Simulation summary

harmonic transition-state theory on RPBE//rev-vdW-DF2 run on dissociation of adsorbed SiBr3Cl into SiBr3* and Cl* on Si-terminated NbSi2(10-12) (remark: the path may rise further; only an estimate, as no saddle converged) finished: log10 of the backward rate constant in s⁻¹ (300 °C, per site at unit coverages) = -0.5, log10 of the reaction probability per collision from the gas (300 °C) = -12.9
ωB97M-V//ωB97X-D3(BJ) run on loss of Cl⁺ from gas-phase SnCl2(NH2)2⁺ leaving neutral SnCl(NH2)2 (remark: not checked against measurements) finished: dissociation energy at 0 K = 7.48 eV
r2SCAN+rVV10 run on wurtzite AlN with Zn on 8.33% of the cation sites and Hf on 8.33% of the cation sites, (0001) film at -3% biaxial strain, one quasi-random Al40Zn4Hf4N48 cell, single domain (remark: not checked against measurements) finished: elastic constant C11 = 408 GPa, elastic constant C12 = 183 GPa, elastic constant C13 = 125 GPa, elastic constant C33 = 402 GPa, elastic constant C44 = 90 GPa
PBEsol run on amorphous SiO2 surface with 4.1 OH groups per nm², band of the Si-O stretch of OH bonded to Si (mixed with the motion of the slab's own bonds; the lower in wavenumber of 2 such; one mode per cell) at the reacting site before the step O-H* + SiH2I2 → O-SiH2I* + HI, computational cell 1.5 nm² in area (remark: one small patch, and a learned potential made the glass) finished: mean length of the stretching bonds = 1.646 Å
r2SCAN-D4//ωB97X-D3(BJ) run on the gas-phase dissociation MeC≡CMe → CH3CC + CH3, parent molecule: 2-butyne (remark: not checked against measurements) finished: bond dissociation energy at 0 K = 5.14 eV
CCSD(T)//PBE0-D3(BJ) run on gas-phase reaction SnMe2F2 → SnMe2F + F finished: bond dissociation enthalpy at 298 K = 508.2 kJ/mol
B3LYP-D4/C-PCM with no outer waters run on Cu(C6H5O7)(OH)(H2O)²⁻ (aq), distorted square pyramidal, doublet, ligand bound by 1 alcohol OH and 2 carboxyl O, protonated at coordinated alcohol O; ligand, in any protonation state: citrate finished: highest harmonic wavenumber = 3826 cm-1
RPBE run on a single Rh adatom at a B step (with a triangular microfacet), with Bi in every second site of its edge, of Rh(111) (remark: the same calculation in r2SCAN+rVV10 missed its lab check on barriers; the added element's arrangement is assumed) finished: hopping barrier on the upper terrace = 0.167 eV
a collision-limit estimate on r2SCAN-D4//PBE0-D3(BJ) run on the gas-phase reaction TeHCl → TeCl + H (remark: not checked against measurements; spin-orbit coupling is treated only roughly) finished: log10 of an upper bound on the high-pressure rate constant in s⁻¹ (200 °C) = -11.8, log10 of an upper bound on the high-pressure rate constant in s⁻¹ (300 °C) = -7.0, log10 of an upper bound on the high-pressure rate constant in s⁻¹ (400 °C) = -3.7
r2SCAN on HSE06 geometries run on beta-Si3N4 [P63/m], Al on Si's site next to C on Si's site, charge 0, spin 1/2, about C1 symmetry, nucleus: Al with 4 N at 1.81 to 1.93 Å, part of the defect, 3.33 Å from the atom with the most spin finished: quadrupole coupling eQVzz/h of ²⁷Al = 5.40 MHz, net spin on the atom (in its Voronoi cell) = -0.001 electrons
rev-vdW-DF2 run on reaction Rh(acac)(CO)2* → Rh(CH3C(O)CC(CH3)O)(CO)2* + H* on Al/Rh-terminated RhAl(110), acac: acetylacetonate (remark: this method puts whole depositions too far uphill) finished: reaction energy (each species adsorbed separately) = -0.35 eV
ωB97M-V//ωB97X-D3(BJ) run on gaseous FeCl2(CO)3⁺, cation of: tricarbonyldichloroiron (remark: a ground state's spin is unsure) finished: ground-state spin multiplicity = 6
r2SCAN+rVV10 run on amorphous HfO2 with 6.7 OH per nm², surface O atom (bonded to O and 3 Hf; 4.6 Å below the adsorbate-free surface's top heavy atom; one of 2 alike) beside reacted XeF2 (split into Xe (with no bond to the surface) and 2 × F (on Hf)), coverage 0.84 per nm² (remark: one small patch, and a learned potential made the glass; other products may be lower) finished: bond length O-O = 1.46 Å, shortest bond length O-Hf = 2.26 Å, longest bond length O-Hf = 2.47 Å
ωB97M-V/C-PCM//B3LYP-D4 run on the aqueous oxidation of the Si-Si bond of Si(OH)3-SiH3 (a cluster model of silicon) by HO2⁻, 4 further explicit waters, etchant at 1 mol/L, multistep oxidation (remark: this method missed its lab check; the change with temperature is unreliable) finished: log10 of the Eyring rate per bond in s⁻¹ (80 °C, 1 mol/L of etchant) = 6.1
optB86b-vdW on r2SCAN geometries run on tantalum heminitride [P-31m, no. 162], vacancy-mediated migration of silver, Ta-site substitutional–vacancy pair, vacancy also on the Ta site (remark: not checked against measurements) finished: solute-vacancy binding energy (positive if they attract) = 0.44 eV
PBEsol on HSE06 geometries run on 4H-carborundum [P63mc, no. 186], arsenic incorporated on the silicon sublattice paired with the carbon vacancy, 4H polytype, charge 0, spin 1/2, on the hexagonal site of Si and the quasi-cubic site of C, about Cs symmetry, nucleus: Si with 3 C at 1.88 Å, with the most spin finished: net spin on the atom (in its Voronoi cell) = 0.346 electrons
HSE06 run on m-Hf0.5Zr0.5O2 (space group P21/c) with substitutional Y at 12.5% and Ce at 6.25% of cation sites plus charge-compensating vacancies at 3.12% of O sites, zero pressure, one Hf13Zr13Y4Ce2O62 SQS (remark: not checked against measurements; the monoclinic phase is strongly distorted) finished: shortest edge of the pseudocubic cell = 5.207 Å, middle edge of the pseudocubic cell = 5.221 Å, longest edge of the pseudocubic cell = 5.376 Å
r2SCAN+SOC run on YCoIn5 [P4/mmm, no. 123], relaxed using the r2SCAN functional finished: ballistic conductance per area (across the (001) plane) = 0.294 ×10¹⁵ S/m², ballistic conductance per area (across the (100) plane) = 0.398 ×10¹⁵ S/m², ballistic conductance per area (across the (110) plane) = 0.436 ×10¹⁵ S/m², ballistic conductance per area (across the (101) plane) = 0.391 ×10¹⁵ S/m², ballistic conductance per area (across the (111) plane) = 0.416 ×10¹⁵ S/m²
ωB97M(2)//PBE0-D3(BJ) run on gas-phase reaction SbBr2 → SbBr + Br finished: bond dissociation enthalpy at 298 K = 259.7 kJ/mol
harmonic transition-state theory on RPBE//rev-vdW-DF2 run on the reaction CH2CH* → CH2* + CH* on Si/Ti-terminated C54-TiSi2(131) (axes a < b < c) finished: log10 of the forward rate constant in s⁻¹ (200 °C) = 0.0, log10 of the forward rate constant in s⁻¹ (300 °C) = 2.3, log10 of the forward rate constant in s⁻¹ (400 °C) = 3.9, log10 of the backward rate constant in s⁻¹ (300 °C, per site at unit coverages) = 1.9
r2SCAN run on asymmetric 44.4° grain boundary (1 -11 5)/(-1 -1 1) (Σ21) in bcc Mo (remark: not checked against measurements) finished: grain boundary energy = 2.18 J/m²
HSE06 on r2SCAN geometries run on indium zinc oxide (amorphous, 1 In per 1 Zn), In atom (bonded to 6 O at 2.09 to 2.32 Å), sample 4, generated by quenching, no defect introduced (remark: such values missed their lab check, which had only other elements; a learned potential made the glass) finished: quadrupole coupling C_Q of ¹¹⁵In = -135 MHz
LAK on r2SCAN geometries run on amorphous InGaZnO4 (cooled at 3 K/ps), O atom (bonded to 1 In, 2 Ga and 1 Zn at 1.93 to 2.46 Å), defect-free, quenched sample 7 (remark: such values missed their lab check; a learned potential made the glass; the sign means little, as η is near 1) finished: quadrupole coupling C_Q of ¹⁷O = -2.55 MHz
DD-r2SCAN run on elemental silicon, hydrogen interstitial, M_tot = 0 μ_B at q = +1, M_tot = 1 μ_B at q = 0 (remark: one charge is never the lowest (negative U); such values missed their lab check) finished: relaxation energy (charge +1, from the geometry of charge 0) = 0.05 eV, Huang Rhys factor (charge +1, from the geometry of charge 0) = 1.3, effective phonon energy (charge +1, along the +1/0 configuration coordinate) = 35 meV, relaxation energy (charge 0, from the geometry of charge +1) = 0.05 eV, Huang Rhys factor (charge 0, from the geometry of charge +1) = 1.3, effective phonon energy (charge 0, along the +1/0 configuration coordinate) = 34 meV
DD-RSH-CAM run on cubic yttrium(III) oxide, gold interstitial (remark: a lower state may be missing; the carriers may be the host's own; a charge may not be stable; a further charge may be stable; this method missed its lab check) finished: highest stable charge = 5 e
PBE0-D3(BJ)//ωB97X-D3(BJ) run on reaction SiCl(NH3)(g) → Si(NH3)(g) + Cl(g) (remark: not checked against measurements) finished: bond dissociation energy at 0 K = 4.29 eV
r2SCAN+rVV10 run on substrate-free ZrO2 film 5 cation layers thick, cut parallel to the (-111) plane of the monoclinic P21/c crystal, O → 2 F substitution, 2 per 44 Å² on each side (remark: not checked against measurements) finished: mean cation Bader charge in cation layer 1 (counted from the face with the higher vacuum level) = 2.70 e, mean cation Bader charge in cation layer 2 (counted from the face with the higher vacuum level) = 2.67 e, mean cation Bader charge in cation layer 3 (counted from the face with the higher vacuum level) = 2.67 e, mean cation Bader charge in cation layer 4 (counted from the face with the higher vacuum level) = 2.67 e, mean cation Bader charge in cation layer 5 (counted from the face with the higher vacuum level) = 2.72 e
rev-vdW-DF2 run on bare Cu2O(111) surface, ordered monolayer of the sulfonic acid C12H26O3S (R-SO3H → RSO3* + H*, R = dodecyl, H* on a surface anion), surface density 4.84 molecules per nm², 3 in each cell (remark: a non-stoichiometric surface may be more stable; not every molecule is bonded to the surface; protons moved, so the layer isn't quite the equation's product; includes a rearrangement of the surface) finished: number of gauche bonds in the tails = 0 per cell, mean number of bonds to the surface = 0.67 per molecule, mean bond length from the molecule's O to the surface's Cu = 1.88 Å
r2SCAN + a Boltzmann size-effect model run on Ti2AlC MAX phase [P63/mmc, no. 194], monocrystalline with (10-10) top facet, current flow along [-12-10], zero surface specularity (remark: not checked against measurements; its bulk resistivity comes from a calculation that missed its lab check) finished: square-wire resistivity at 295 K (5 nm wide) = 28.2 μΩ cm, square-wire resistivity at 295 K (10 nm wide) = 18.0 μΩ cm, square-wire resistivity at 295 K (20 nm wide) = 12.8 μΩ cm
scalar-relativistic PBE0 run on an isolated pair of neutral Cu and In atoms, lowest electronic state found, classical scattering by the repulsive part of the potential, by centre-of-mass energy (remark: not checked against measurements) finished: momentum-transfer cross section (at 100 eV) = 4.38 Å², momentum-transfer cross section (at 300 eV) = 2.79 Å², momentum-transfer cross section (at 1000 eV) = 1.50 Å², momentum-transfer cross section (at 3000 eV) = 0.803 Å²
r2SCAN+SOC + Boltzmann transport with a constant mean free path run on silver monoxide [P42/mmc, no. 131], relaxed using the r2SCAN functional (remark: the same calculation in r2SCAN missed its lab check) finished: ordinary weak-field Hall coefficient at 295 K (negative if electron-like) (field along a) = -2.07 ×10⁻¹⁰ m³/C, ordinary weak-field Hall coefficient at 295 K (negative if electron-like) (field along c) = 1.32 ×10⁻¹⁰ m³/C, ordinary weak-field Hall coefficient at 295 K (negative if electron-like) (averaged over directions) = -0.942 ×10⁻¹⁰ m³/C
LAK on r2SCAN geometries run on a-Ga2O3, O atom (neighbours Ga at 1.81 Å (which has 4 O), Ga at 1.96 Å (5 O), Ga at 2.01 Å (4 O); 2.83 Å from the defect) at an O vacancy holding two H (charge +1; as one H on metal and a hydroxyl; the missing O was bonded to 3 Ga; nearest metals Ga at 1.9 Å, Ga at 1.9 Å, Ga at 2.5 Å, Ga at 3.3 Å and Ga at 3.5 Å) (remark: a learned potential made the glass; this form is never the stable one in HSE06) finished: net s spin on the atom (in its PAW sphere) = 0.011 electrons, net p spin on the atom (in its PAW sphere) = 0.069 electrons